Calculations on Al5AsP2Sb2 (space group P1) with GGA-PBE (remark: doubtful) yield an electron effective mass of 0.33 electron masses.